Simulation summary

CH3CH2I adsorbed on Mo(110) precovered with 1.1 PhMe per nm² (periodic surface cell of 1.75 square nanometres) was studied in rev-vdW-DF2, where its shortest bond from adsorbate I to surface Mo equals 2.79 Å, its C-H bond length within the adsorbate equals 1.10 Å, its C-C bond length within the adsorbate equals 1.50 Å and its C-I bond length within the adsorbate equals 2.31 Å.